Simulation summary

formula; symmetry; system; theory; remark; principal value of A(⁶⁹Ga) closest to zero [MHz]; intermediate-magnitude principal value of the ⁶⁹Ga hyperfine tensor [MHz]; largest-magnitude principal value of the ⁶⁹Ga hyperfine tensor [MHz]
gallium mononitride (GaN); -; interstitial hydrogen atom next to gallium-site tin, charge +1, spin 1/2, about Cs symmetry, nucleus: Ga with 4 N at 1.93 to 1.97 Å, 3.2 Å from the atom with the most spin; HSE06; "this charge is never the stable one; the isotropic part lacks core polarization"; -12.3; -13.0; -14.7
zinc-blende GaP; F-43m; N on P's site next to interstitial H, charge 0, spin 1/2, about C3v symmetry, nucleus: Ga with 4 P at 2.35 to 2.36 Å, 3.7 Å from the atom with the most spin, mean of 3 alike; HSE06; the isotropic part lacks core polarization; 107; 110; 124
monoclinic gallia; -; gallium-site titanium next to gallium-site calcium, charge +1, spin 1/2, on the Ga site with 6 O at a mean 2.00 Å and the Ga site with 6 O at a mean 2.00 Å, about C1 symmetry, nucleus: Ga with 6 O at 1.94 to 2.08 Å, 4.39 Å from the atom with the most spin; HSE06; the isotropic part lacks core polarization; -7.60; -9.71; -9.98
gallium monoarsenide (GaAs); -; gallium-site hafnium, charge 0, spin 1/2, about D2 symmetry, nucleus: Ga with 4 As at 2.44 to 2.45 Å, 8.04 Å from the atom with the most spin, mean of 4 alike; HSE06; the isotropic part lacks core polarization; 9.53; 9.64; 10.7